First-principles data

Formula & Case & Method & Ir–O bond length [Å] & min. Ir-Ir bond distance [Å] & Maximum bond distance r$_{max}$(Ir–Ir) [Å] & r(Ir_surf–N_ads) [Å] \\
\hline
Ir(111) with one fcc-bound O atom per four top-layer Ir atoms (2×2 periodicity) & surface Ir atom (bonded to O and 9 Ir, and to N of the adsorbate; 1.1 Å below the adsorbate-free surface's top heavy atom; one of 2 alike) beside adsorbed atomic N, coverage 0.98 per nm² & r2SCAN+rVV10 & 2.07 & 2.61 & 2.89 & 1.99 \\